Simulation summary

With r2SCAN+D3(BJ)-ATM, we obtain for the (010) BaZnF₄ surface (Cmc2₁, No. 36) (7.3 Å film) a VBM depth below vacuum of 7.63 eV.